DFT results

With HLE16, we obtain for LiLa₂RuO₆ in C2/m, no. 12 (-3.6% biaxial strain in the (001) plane, other dimensions held) a magnetic moment of 0.30 μB per atom.